DFT results

With PBE0, we obtain for a pair made of Lu on the Hf site and Sr on the Hf site in monoclinic HfO2 (remark: the host may rearrange around Lu_Hf–Sr_Hf(+2); the host may rearrange around Sr_Hf(+2)) a binding energy (positive if they attract) (Lu_Hf(0) + Sr_Hf(+2) → Lu_Hf–Sr_Hf(+2)) of 0.26 eV.